{"compound": "Ba3Sr6Mg6Cu6As4P8", "space_group": "C2/m", "system": "(011) surface", "method": "r²SCAN", "surface formation energy [J/m²]": 0.82}
{"compound": "Li4RhH4(120)", "space_group": "I4/m, no. 87", "method": "PBEsol", "surface formation energy [J/m²]": 0.76}
{"compound": "CuInI2(301)", "space_group": "I-42d, no. 122", "method": "r2SCAN+rVV10", "remark": "perhaps lowered by a distortion", "surface formation energy [J/m²]": 0.22}
{"compound": "Na2Ba3Ca5B6N12(010)", "space_group": "P-1, no. 2", "method": "r²SCAN", "remark": "may be polar", "surface formation energy [J/m²]": 1.12}
{"compound": "PdPtCdBi(010)", "space_group": "Cmcm, no. 63", "method": "r²SCAN", "surface formation energy [J/m²]": 0.60}
{"compound": "Lu2CuGa3(0001)", "space_group": "P3m1, no. 156", "method": "r²SCAN", "surface formation energy [J/m²]": 1.42}
{"compound": "Ba2RhPd(20-21)", "space_group": "P-3m1, no. 164", "method": "r²SCAN", "surface formation energy [J/m²]": 0.60}
{"compound": "Ge3Si(0001)", "space_group": "P3m1, no. 156", "method": "r2SCAN+rVV10", "remark": "may be polar", "surface formation energy [J/m²]": 1.56}
{"compound": "Y6Pt7Ag", "space_group": "R-3", "system": "(41-50) surface", "method": "r²SCAN", "surface formation energy [J/m²]": 1.24}
{"compound": "YCo4B4(001)", "space_group": "P42/nmc, no. 137", "method": "r²SCAN", "surface formation energy [J/m²]": 2.26}
{"compound": "Fe4Ni5Al10(120)", "space_group": "I4/m, no. 87", "system": "spin-unpolarized", "method": "PBEsol", "surface formation energy [J/m²]": 2.16}
{"compound": "Hg5Cd12GeSe6S12(1-10)", "space_group": "P1, no. 1", "method": "r2SCAN+rVV10", "surface formation energy [J/m²]": 0.38}
{"compound": "Mn3Al(112)", "space_group": "I4/mmm, no. 139", "method": "r²SCAN", "surface formation energy [J/m²]": 1.68}
{"compound": "CdSb2O6(100)", "space_group": "P42/mnm, no. 136", "method": "r²SCAN", "surface formation energy [J/m²]": 1.06}
{"compound": "Y2AgSi3(11-21)", "space_group": "P6/mmm, no. 191", "method": "r²SCAN", "surface formation energy [J/m²]": 1.20}
{"compound": "Ni16Ge14BAs(201)", "space_group": "Pm, no. 6", "system": "spin-unpolarized", "method": "r²SCAN", "surface formation energy [J/m²]": 1.37}
{"compound": "Ni8P(010)", "space_group": "Cmmm, no. 65", "system": "different surface termination", "method": "LDA", "surface formation energy [J/m²]": 2.41}
{"compound": "ErCo3Si2(121)", "space_group": "Imma, no. 74", "system": "spin-unpolarized", "method": "r²SCAN", "surface formation energy [J/m²]": 2.45}
{"compound": "ZrGa2Ge(191)", "space_group": "Cmcm, no. 63", "method": "r²SCAN", "surface formation energy [J/m²]": 1.30}
{"compound": "CaAl3(11-24)", "space_group": "P63/mmc, no. 194", "method": "r²SCAN", "surface formation energy [J/m²]": 0.86}
{"compound": "TaWCoPb(001)", "space_group": "P4/nmm, no. 129", "method": "r²SCAN", "surface formation energy [J/m²]": 0.13}
{"compound": "CsBa4Ge3(102)", "space_group": "I4/mcm, no. 140", "method": "r2SCAN+rVV10", "surface formation energy [J/m²]": 0.54}
{"compound": "Y3BiO7", "space_group": "Cmcm", "system": "(011) surface", "method": "r²SCAN", "surface formation energy [J/m²]": 0.89}
{"compound": "ZnWN2", "space_group": "P63mc", "system": "(10-12) surface", "method": "r²SCAN", "surface formation energy [J/m²]": 2.32}